Computed values

PBEsol gives niobium trialuminide (space group No. 139) (D022 lattice held at a constant hydrostatic pressure of 8 GPa and strained in tension along [001], other stresses relaxed, stress and strain counted from the state at pressure) (remark: past the first instability in r2SCAN) a σ_true at 20% tensile strain of 38.0 GPa, a σ_true at 22.5% tensile strain of 39.3 GPa, a σ_true at 25% tensile strain of 40.0 GPa, a σ_true at 27.5% tensile strain of 40.3 GPa, a σ_true at 30% tensile strain of 40.1 GPa and a σ_true at 32.5% tensile strain of 39.6 GPa.
RPBE predicts that aluminum phosphide (space group No. 216) (under uniaxial tension along [100], all other stress components relaxed) has a σ_true at 1% tensile strain of 0.88 GPa, a σ_true at 2.5% tensile strain of 2.26 GPa, a σ_true at 5% tensile strain of 4.71 GPa, a σ_true at 7.5% tensile strain of 7.30 GPa, a σ_true at 10% tensile strain of 10.0 GPa and a σ_true at 12.5% tensile strain of 12.7 GPa.
PBEsol gives an ordered alloy with gold at a site fraction x = 1/16 on the molybdenum sublattice of molybdenum (space group No. 229) (Mo15Au (Pm-3m), neutral cell, [100] uniaxial tension with lateral and shear stresses relaxed) a σ_true at 11.2% tensile strain of 20.3 GPa, a σ_true at 12.5% tensile strain of 19.9 GPa and a σ_true at 15% tensile strain of 18.5 GPa.
PBEsol gives silica (space group No. 92) (α-cristobalite type, uniaxial-stress tension in the [001] direction, remaining stresses relaxed) a σ_true at 1% tensile strain of 0.40 GPa and a σ_true at 2.5% tensile strain of 1.02 GPa.
PBEsol gives zirconia (space group No. 14) (baddeleyite, a < b < c, β = 99°, uniaxial tensile stress along [010]) a σ_true at 11.2% tensile strain of 25.2 GPa, a σ_true at 11.6% tensile strain of 25.2 GPa, a σ_true at 11.9% tensile strain of 25.0 GPa and a σ_true at 12.2% tensile strain of 24.8 GPa.
r2SCAN predicts that cobalt (space group No. 194) (under uniaxial tension along [0001], all other stress components relaxed) has a σ_true at 1% tensile strain of 3.23 GPa, a σ_true at 2.5% tensile strain of 7.92 GPa, a σ_true at 5% tensile strain of 14.9 GPa, a σ_true at 7.5% tensile strain of 20.5 GPa and a σ_true at 10% tensile strain of 24.7 GPa.
r2SCAN gives CdS (space group P63mc) (wurtzite structure, in tension along [2-1-10], other stresses relaxed) a σ_true at 1% tensile strain of 0.48 GPa, a σ_true at 2.5% tensile strain of 1.20 GPa, a σ_true at 5% tensile strain of 2.29 GPa, a σ_true at 7.5% tensile strain of 3.27 GPa, a σ_true at 10% tensile strain of 4.19 GPa and a σ_true at 12.5% tensile strain of 4.98 GPa.
PBEsol gives hafnium nitride (space group No. 225) (under uniaxial tension along [110], all other stress components relaxed) (remark: past the first instability in r2SCAN) a σ_true at 20% tensile strain of 46.2 GPa, a σ_true at 22.5% tensile strain of 48.1 GPa, a σ_true at 25% tensile strain of 49.1 GPa, a σ_true at 27.5% tensile strain of 49.6 GPa, a σ_true at 30% tensile strain of 50.1 GPa and a σ_true at 32.5% tensile strain of 50.4 GPa.
r2SCAN predicts that sodium chloride (space group No. 225) (under uniaxial tension along [111], all other stress components relaxed) (remark: past the first instability in r2SCAN) has a σ_true at 37.5% tensile strain of 11.8 GPa, a σ_true at 40% tensile strain of 12.1 GPa, a σ_true at 42.5% tensile strain of 12.3 GPa, a σ_true at 45% tensile strain of 12.5 GPa, a σ_true at 47.5% tensile strain of 12.6 GPa and a σ_true at 50% tensile strain of 12.7 GPa.
PBEsol gives silicon carbide (space group No. 216) (under uniaxial tension along [221], all other stress components relaxed) a σ_true at 15% tensile strain of 47.6 GPa, a σ_true at 17.5% tensile strain of 49.2 GPa and a σ_true at 20% tensile strain of 47.8 GPa.
PBEsol gives Ru (space group Fm-3m) (in uniaxial strain normal to (110), lateral lattice held) (remark: past the first instability in r2SCAN) a σ_true at 6% tensile strain of 30.0 GPa, a σ_true at 9% tensile strain of 39.7 GPa, a σ_true at 12% tensile strain of 46.6 GPa, a σ_true at 15% tensile strain of 51.3 GPa, a σ_true at 18% tensile strain of 54.1 GPa and a σ_true at 21% tensile strain of 55.3 GPa.
RPBE gives NiAl (space group Pm-3m) (in uniaxial strain normal to (110), lateral lattice held) a σ_true at 1.2% tensile strain of 3.10 GPa, a σ_true at 3% tensile strain of 7.30 GPa, a σ_true at 6% tensile strain of 13.1 GPa and a σ_true at 9% tensile strain of 17.5 GPa.
RPBE predicts that CuI (space group F-43m) (in tension along [110], other stresses relaxed) has a σ_true at 1% tensile strain of 0.38 GPa, a σ_true at 2.5% tensile strain of 0.90 GPa, a σ_true at 5% tensile strain of 1.73 GPa, a σ_true at 7.5% tensile strain of 2.41 GPa, a σ_true at 10% tensile strain of 2.90 GPa and a σ_true at 12.5% tensile strain of 3.21 GPa.
RPBE predicts that niobium nitride (space group No. 225) (under uniaxial tension along [211], all other stress components relaxed) (remark: in r2SCAN the structure is unstable, or nearly so, even before it's strained) has a σ_true at 1% tensile strain of 2.11 GPa, a σ_true at 2.5% tensile strain of 5.46 GPa, a σ_true at 5% tensile strain of 10.9 GPa, a σ_true at 7.5% tensile strain of 15.2 GPa, a σ_true at 10% tensile strain of 17.4 GPa and a σ_true at 12.5% tensile strain of 19.9 GPa.
PBEsol predicts that an ordered alloy with zirconium at a site fraction x = 1/16 on the copper sublattice of copper (space group No. 225) (neutral Cu15Zr cell of space group Fmmm, uniaxial tension along [110], other stress components relaxed) has a σ_true at 1% tensile strain of 1.13 GPa, a σ_true at 2.5% tensile strain of 2.44 GPa, a σ_true at 5% tensile strain of 3.61 GPa, a σ_true at 6.2% tensile strain of 3.77 GPa, a σ_true at 7.5% tensile strain of 3.67 GPa and a σ_true at 10% tensile strain of 2.26 GPa.
r2SCAN gives pentamolybdenum trisilicide (space group No. 140) (W5Si3-type phase, stretched in the [100] direction under uniaxial stress conditions) a σ_true at 15% tensile strain of 24.6 GPa, a σ_true at 17.5% tensile strain of 25.1 GPa, a σ_true at 20% tensile strain of 25.0 GPa and a σ_true at 22.5% tensile strain of 24.4 GPa.
r2SCAN predicts that lanthanum oxide (space group No. 164) (A-type structure, uniaxial tension along [2-1-10], all other stress components relaxed) (remark: past the first instability in r2SCAN) has a σ_true at 7.5% tensile strain of 6.14 GPa, a σ_true at 10% tensile strain of 8.07 GPa, a σ_true at 12.5% tensile strain of 9.89 GPa, a σ_true at 15% tensile strain of 11.5 GPa, a σ_true at 17.5% tensile strain of 13.0 GPa and a σ_true at 20% tensile strain of 14.2 GPa.
RPBE gives ceria (space group No. 225) (CaF2 prototype, tensile axis ∥ [100], all other σij = 0) a σ_true at 1% tensile strain of 2.74 GPa, a σ_true at 2.5% tensile strain of 6.75 GPa and a σ_true at 5% tensile strain of 13.2 GPa.
optB88-vdW gives WS2 (space group P63/mmc) (2H polytype, in tension along [0001], other stresses relaxed) a σ_true at 11% tensile strain of 1.87 GPa, a σ_true at 12.5% tensile strain of 1.85 GPa and a σ_true at 15% tensile strain of 1.80 GPa.
PBEsol predicts that scandium trialuminide (space group No. 221) (L1₂ structure, superimposed hydrostatic pressure of 8 GPa, [100] tension, other stresses relaxed, stress and strain relative to the pressurized cell) (remark: past the first instability in r2SCAN) has a σ_true at 17.5% tensile strain of 21.4 GPa, a σ_true at 20% tensile strain of 22.7 GPa, a σ_true at 22.5% tensile strain of 23.9 GPa, a σ_true at 25% tensile strain of 24.8 GPa, a σ_true at 27.5% tensile strain of 25.3 GPa and a σ_true at 30% tensile strain of 25.5 GPa.
RPBE predicts that an ordered alloy with silicon at a site fraction x = 1/8 on the nitrogen sublattice of titanium nitride (space group No. 225) (neutral Ti8N7Si cell of symmetry Fm-3m, in tension along [100], other stresses relaxed) has a σ_true at 1% tensile strain of 3.94 GPa, a σ_true at 2.5% tensile strain of 9.04 GPa, a σ_true at 5% tensile strain of 15.7 GPa, a σ_true at 7.5% tensile strain of 20.3 GPa, a σ_true at 10% tensile strain of 23.2 GPa and a σ_true at 12.5% tensile strain of 24.4 GPa.
RPBE gives BaSnO3 (space group Pm-3m) (cubic perovskite structure, in tension along [100], other stresses relaxed) (remark: past the first instability in r2SCAN) a σ_true at 22.5% tensile strain of 14.8 GPa, a σ_true at 25% tensile strain of 14.7 GPa and a σ_true at 27.5% tensile strain of 14.4 GPa.
RPBE predicts that rhenium (space group No. 194) (under uniaxial tension along [10-10], all other stress components relaxed) (remark: in r2SCAN the structure is unstable, or nearly so, even before it's strained) has a σ_true at 1% tensile strain of 4.33 GPa, a σ_true at 2.5% tensile strain of 10.3 GPa, a σ_true at 5% tensile strain of 18.6 GPa, a σ_true at 7.5% tensile strain of 24.9 GPa, a σ_true at 10% tensile strain of 29.9 GPa and a σ_true at 12.5% tensile strain of 34.4 GPa.
RPBE gives gallium oxide (space group No. 167) (α-Al2O3 structure type, tensile axis ∥ [2-1-10], other σij = 0) a σ_true at 1% tensile strain of 2.41 GPa, a σ_true at 2.5% tensile strain of 5.86 GPa, a σ_true at 5% tensile strain of 11.0 GPa, a σ_true at 7.5% tensile strain of 15.1 GPa, a σ_true at 8.8% tensile strain of 16.6 GPa and a σ_true at 10% tensile strain of 17.5 GPa.